Q: What does DFT-r2SCAN give for interstitial oxygen in amorphous InGaZnO4 (at a site where it rests at charge 0 as a peroxide ion, with O bonded to In at 2.22 Å, and O bonded to Ga at 1.92 Å, Ga at 2.08 Å, In at 2.39 Å, Fermi level at the conduction band minimum, against ½O2) (remark: a learned potential made the glass; not checked against measurements, and a related check on crystals missed; a single hole may be bound too weakly; one site in one model; includes a lasting rearrangement of the glass)?
A: The defect formation energy, q = -1 is 0.03 eV.

Q: What does DFT-HSE06 give for a-InGaZnO (In:Ga:Zn = 3:2:1) with one O atom replaced by N (Fermi level at Ec, reference states 1/2 N2 and 1/2 O2, first shell of the O site before defect formation: Ga 1.88 Å, Zn 1.98 Å, In 2.36 Å, In 2.58 Å) (remark: a learned potential made the glass; not checked against measurements, and a related check on crystals missed; one site in one model)?
A: The defect formation energy, q = +1 is 5.26 eV and the defect formation energy, q = -1 is 3.33 eV.

Q: What does rev-vdW-DF2 give for cyclo-C(CC)CHCHC(CO)CHCH adsorbed on Ru(10-11) (remark: this method missed its lab check)?
A: The formation energy E_f with respect to gaseous CH4, H2O and H2 is 7.76 eV.

Task: estimate the r2SCAN+rVV10 result for interstitial hydrogen near the interface between amorphous HfO2 and monolayer WSe2 (0.4 Å into the monolayer WSe2 from interface 1, bonded to 1 O at charge +1, bonded to 1 Hf at charge -1, Fermi level at the VBM of monolayer WSe2, against H2 molecules) (remark: one site in one model; not checked against measurements).
Answer: formation energy (q = 0) 1.82 eV

Task: estimate the rev-vdW-DF2 result for cyclo-CH(O)CHCHCHCHCHCHCH adsorbed on Cu(111) (remark: this method missed its lab check).
Answer: formation energy E_f with respect to gaseous H2O, CH4 and H2 10.07 eV

Q: What does rev-vdW-DF2 give for NH2NH adsorbed on Ir(111) precovered with 11.6 F per nm² (1.03 nm² cell) (remark: this method missed its lab check on clean surfaces)?
A: The ΔE_form (ref. NH3(g) and H2(g)) is -1.26 eV and the adsorption energy relative to that on the clean surface (positive = destabilized) is -1.61 eV.

Q: What does rev-vdW-DF2 give for CCO_ads on rhodium (111) (remark: this method missed its lab check)?
A: The formation energy E_f with respect to gaseous CH4, H2O and H2 is 2.80 eV.

Task: estimate the DFT-HSE06 result for interstitial H in amorphous In-Ga-O with an In/Ga atomic ratio of 3/1 (mean over 5 sites with 1 In + 1 Ga around the site, Fermi level at the conduction band minimum, against ½H2) (remark: a learned potential made the glass; not checked against measurements; some of its traps are shallow in r2SCAN, and may ionise in a larger cell).
Answer: formation energy E_f of the -1 charge state (-1 state restricted to the hydride) 1.67 eV

Q: What does r2SCAN+rVV10//rev-vdW-DF2 give for atomic H adsorbed on Mo(110) precovered with 6.2 O per nm² (1.12 nm² cell) (remark: the same calculation in rev-vdW-DF2 missed its lab check on clean surfaces)?
A: The ΔEf (vs. H2(g)) is -0.63 eV and the adsorption energy relative to that on the clean surface (positive = destabilized) is 0.19 eV.

Task: estimate the optB88-vdW//rev-vdW-DF2 result for the SiCl adsorbate on the Ni/Si-terminated NiSi(111) facet (remark: the same calculation in rev-vdW-DF2 missed its lab check).
Answer: formation energy E_f with respect to gaseous SiH4, HCl and H2 -1.77 eV

Task: estimate the rev-vdW-DF2 result for SiH2CH3/δ-Ni2Si(100) (Ni-terminated, axes b < a < c) (remark: this method missed its lab check).
Answer: formation energy E_f with respect to gaseous CH4, SiH4 and H2 -1.74 eV

Task: estimate the rev-vdW-DF2 result for CH3CH2CH2CH adsorbed on Si-terminated C54-TiSi2(111) (remark: this method missed its lab check).
Answer: ΔE_form (ref. CH4(g) and H2(g)) 2.60 eV

Task: estimate the DD-PBE0 result for N on O's site in amorphous In-Ga-Zn oxide (In:Ga:Zn = 2:1:3) (at an O site originally bonded to Ga at 1.86 Å, Zn at 1.95 Å, Ga at 1.95 Å, Fermi level at the conduction band minimum, against ½N2 and ½O2) (remark: a learned potential made the glass; not checked against measurements, and a related check on crystals missed; one site in one model).
Answer: defect formation energy, q = +1 5.36 eV and defect formation energy, q = -1 3.26 eV

Q: What does DFT-HSE06 give for Cl-doped amorphous Ga-Zn-O (one Cl_O, Ga:Zn = 1:5) (n-type limit (EF at the CBM), chemical potentials set by ½Cl2 and ½O2, original first shell of the O site: Ga at 1.82 Å, Zn at 1.94, 2.07 and 2.11 Å) (remark: a learned potential made the glass; not checked against measurements; one site in one model; the ion has left its site, so it's more like an interstitial near a neutral vacancy)?
A: The defect formation energy, q = -1 is 2.28 eV.

Task: estimate the HSE06 (relaxed in HSE06) result for a-InGaZnO (In:Ga:Zn = 2:2:1) with one O atom replaced by F (O site, pre-defect bonds to In of 2.04/2.06/2.07 Å, EF = EC, vs. ½F2 and ½O2) (remark: a learned potential made the glass; not checked against measurements; one site in one model).
Answer: defect formation energy, q = +1 -0.86 eV and defect formation energy, q = -1 0.39 eV

Q: What does DFT-HSE06 give for near-interface V_Ga, fully strained (pseudomorphic) Al0.5Ga0.5N on GaN(0001) (6.0 Å into the Al0.5Ga0.5N from interface 2, the N face, (000-1), of GaN against Al0.5Ga0.5N, at a site bonded to 4 N, Fermi level at the VBM of GaN, against α-Ga) (remark: one site in one model; the defect moves or rebonds away from this site; a hybrid's energy for a metal is a doubtful reference; not checked against measurements)?
A: The formation energy (q = +3) is 6.35 eV and the formation energy (q = +2) is 7.19 eV.

Q: What does r2SCAN+rVV10//rev-vdW-DF2 give for SiHCl on Si-terminated hexagonal MoSi2(10-11) (remark: the same calculation in rev-vdW-DF2 missed its lab check)?
A: The formation energy E_f with respect to gaseous SiH4, HCl and H2 is -1.75 eV.

Task: estimate the rev-vdW-DF2 result for the Al(CH3)3F adsorbate on the Al/Ir-terminated IrAl(110) facet (remark: this method missed its lab check).
Answer: formation energy referenced to solid Al and gas-phase CH4, HF and H2 -1.22 eV

Task: estimate the HISS result for the N_O defect in amorphous Ga2O3 (O site, pre-defect bonds to Ga of 1.81/1.89/1.90 Å, EF = EC, vs. ½N2 and ½O2) (remark: a learned potential made the glass; not checked against measurements, and a related check on crystals missed; one site in one model).
Answer: defect formation energy, q = +1 6.75 eV and defect formation energy, q = -1 3.05 eV

Q: What does r2SCAN+rVV10//rev-vdW-DF2 give for CH2C(CH)CH2/t-WSi2(112) (Si-terminated) (remark: the same calculation in rev-vdW-DF2 missed its lab check)?
A: The ΔE_form (ref. CH4(g) and H2(g)) is 3.64 eV.

Q: What does rev-vdW-DF2 give for CH3CC* on Si-terminated Mo5Si3(110) (remark: this method missed its lab check)?
A: The ΔE_form (ref. CH4(g) and H2(g)) is 3.03 eV.

Q: What does r2SCAN+rVV10//rev-vdW-DF2 give for Ta(CH3NCH2)* on the N-terminated ε-TaN(10-11) surface (remark: the same calculation in rev-vdW-DF2 missed its lab check)?
A: The formation energy referenced to solid Ta and gas-phase CH4, NH3 and H2 is 1.34 eV.

Q: What does optB88-vdW//rev-vdW-DF2 give for cyclo[C(CH2CH3)CH2CH2CHCH]* on Co/Si-terminated CoSi2(110) (remark: the same calculation in rev-vdW-DF2 missed its lab check)?
A: The ΔE_form (ref. CH4(g) and H2(g)) is 5.27 eV.

Task: estimate the rev-vdW-DF2 result for cyclo[C(CHCH2)CHCHCHCH] adsorbed on Al/Co-terminated CoAl(110) (remark: this method missed its lab check).
Answer: ΔE_form (ref. CH4(g) and H2(g)) 6.03 eV